Calculated properties

The reaction OH(surface) + HF(g) → F(surface) + H2O(g) on α-quartz SiO2(10-10) with 7.6 vicinal silanols per nm², after replacing 0.8 OH per nm² by F (cell area 1.31 nm²) was studied in rev-vdW-DF2//r2SCAN+rVV10 (remark: not checked against measurements), where its mean reaction energy (from zero up to this coverage) equals -0.12 eV.

Within harmonic transition-state theory on RPBE//rev-vdW-DF2, the reaction SiH3N(CH3)2* → N(CH3)2* + SiH3* on Si-terminated tetragonal MoSi2(112) precovered with 1.8 C6H6 per nm² (A = 1.65 nm²) (remark: an adsorbed state may be short-lived; the barrier may be too high, as the path starts above the reactants' lowest state; the surface itself rearranges; may be too fast, as any rise to the separated fragments isn't counted; the reactant is unbound in this method, so this means little) is found to have a log10 of the forward rate constant in s⁻¹ (200 °C) of 1.0, a log10 of the forward rate constant in s⁻¹ (300 °C) of 3.1 and a log10 of the forward rate constant in s⁻¹ (400 °C) of 4.6.

Al on Y's site in cubic Y2O3 (Ia-3) (on the Y site with 6 O neighbours at a mean 2.28 Å, net spin 2 μB at charge +2 and 1 μB at charge +1) was studied in HSE (remark: from an extrapolated curve; such values missed their lab check), where its relaxation energy (charge +2, from the geometry of charge +1) equals 1.08 eV and its Huang Rhys factor (charge +2, from the geometry of charge +1) equals 28.

A B-on-N antisite (BN) in c-BN (charge -1, spin 1/2, about C3v symmetry, nucleus: N with 4 B at 1.54 to 1.59 Å, 2.51 Å from the atom with the most spin, mean of 3 alike) was studied in HSE, where its principal ¹⁴N hyperfine value (smallest in size) equals 7.46 MHz, its principal ¹⁴N hyperfine value (middle in size) equals 7.50 MHz, its principal ¹⁴N hyperfine value (largest in size) equals 13.9 MHz and its core-polarization part of the isotropic ¹⁴N hyperfine coupling equals -1.85 MHz.

Within r2SCAN on HSE06 geometries, a defect pair of Ga-site Fe and N-site As (FeGa–AsN) in GaN (charge +1, spin 2, about C3v symmetry, nucleus: As with 1 Fe at 2.30 Å and 3 Ga at 2.32 Å, part of the defect, 2.3 Å from the atom with the most spin) (remark: may be spin-contaminated; the isotropic part lacks core polarization; in a test radical the isotropic part was over 25% off the all-electron value) is found to have an isotropic ⁷⁵As hyperfine coupling a of 14.1 MHz and an axial ⁷⁵As hyperfine coupling b (A∥ = a + 2b) of -22.1 MHz.

a 6-atom Nb cluster on hydroxylated α-Al2O3(0001), with 15.3 bridging OH per nm² (unreacted with the surface) was studied in rev-vdW-DF2 (remark: the same calculation in r2SCAN+rVV10 missed its lab check; may include a change of the surface itself; rests on an intact structure that is metastable against reacting with the surface; the flat form isn't level), where its energy of the heaped or upright form less the flat-lying form equals -2.20 eV.

gaseous YCl2(NEt2) (name: dichloro(diethylamido)yttrium) was studied in binary-encounter-Bethe (BEB) theory on Hartree-Fock orbitals with an ωB97M-V threshold (remark: not checked against measurements), where its total electron-impact ionization cross section at 70 eV equals 22.6 Å², its total electron-impact ionization cross section at 100 eV equals 22.0 Å², its total electron-impact ionization cross section at 200 eV equals 17.4 Å², its total electron-impact ionization cross section at 500 eV equals 10.1 Å² and its total electron-impact ionization cross section at 1000 eV equals 6.12 Å².

A defect pair of C-site N and Si-site Mg (NC–MgSi) in 4H-SiC (P63mc) (4H polytype, charge 0, spin 1/2, on the hexagonal site of C and the quasi-cubic site of Si, about C1 symmetry, nucleus: C with 3 Si at 1.85 to 1.87 Å and 1 Mg at 2.18 Å, with the most spin) was studied in DD-PBE0 on HSE06 geometries, where its isotropic ¹³C hyperfine coupling a equals 37.4 MHz, its axial ¹³C hyperfine coupling b (A∥ = a + 2b) equals 47.0 MHz and its net spin on the atom (in its Voronoi cell) equals 0.495 electrons.